Simulation summary

| Crystal | Space group | System | Functional | Remark | Result |
|---|---|---|---|---|---|
| Fe2Pd8Sb(100) slab | C2/m | film thickness 13.3 Å | PET-OMat-S (machine-learned potential) | - | specific surface energy 1.66 J m-2 |
| Hf3Zr3CN5 | Pmm2 | - | r²SCAN | - | cell length a 3.237 angstrom; b 4.572 angstrom; lattice parameter c 9.719 angstrom |
| Sc7AlN8 | P2/m | - | HSE | - | calculated widest DOS gap near the Fermi level EF 1.090 eV; calculated energy separation between the highest filled and lowest empty states 1.090 eV |
| K2FeO6I | Fm-3m | neutral He interstitial defect, 40-atom host supercell, chemical potentials taken from the elemental phases | r2SCAN+rVV10 | not the ground state | formation energy 1.75 eV |
| In4GaAl2As7 | R3m | neutral Ga-on-In antisite (site 4 of 4), 42-atom cell, from the pure elements | r2SCAN+D4 | doubtful: it includes the strain energy of another functional's geometry | formation energy -0.13 eV |
| PdNi3GeSi3 | R3 | Au dopant on a Pd site, sublattice concentration 1/4 | r²SCAN | - | D(E) averaged from about 0.4 eV below to about 0.4 eV above EF 0.392 states/eV per atom |
| Ti5VRh6 | Immm | - | HSE | doubtful: it includes the strain energy of another functional's geometry | ΔHf -0.92 eV per atom |
| Rb2ReFCl5 | I4mm | neutral vacancy on the F sublattice, 36 atoms/cell | r²SCAN | - | net magnetic moment of the simulation cell (spin only) 13 Bohr magnetons |
| NbRh | P4/mmm | Na substituting for Rh, 1 in 16 | GGA-PBEsol | doubtful | energy of substitution 3.54 eV |
| Sc2IrCoGa4(010) slab | Amm2 | film thickness 10.2 Å | vdW-DF3-opt2 | - | E_vac − EF 4.56 eV |
| Cu2CdGeSe2Te2 | C2 | Fe dopant on a Ge site, sublattice concentration 1/4 | GGA-PBEsol | doubtful: the moment doesn't fit the electron count, so bands are partly filled on this k-mesh | net magnetic moment of the simulation cell (spin only) 3.834 Bohr magnetons; largest local spin magnetic moment μ_spin 3.037 Bohr magnetons |
| BaPdSn3 | - | (100)-oriented slab, thickness of about 10 Å, with substitution of the outermost Pd by Au | GGA-PBEsol | - | E_vac − EF 3.72 eV |
| cubic perovskite CsMnCl3 | - | Bi dopant on a Mn site, sublattice concentration 1/8 | r2SCAN+rVV10 | doubtful | energy of substitution 3.73 eV |
| Zr3NbC2N2(11-20) slab | P-6m2 | film thickness 7.9 Å | r²SCAN | - | specific surface energy 2.98 J m-2 |
| wurtzite AlP(11-20) slab | - | film thickness 11.6 Å | r²SCAN | - | ionization energy 6.02 eV |
| Pt7Cu2 | P-31m | Li dopant on a Cu site, sublattice concentration 1/6 | r²SCAN | - | D(E) averaged from about 0.4 eV below to about 0.4 eV above EF 0.959 states/eV per atom |